Simulation summary

KCr3S3 (space group P63/m, No. 176)
functional: r2SCAN
m*h,∥c: 2.7 m0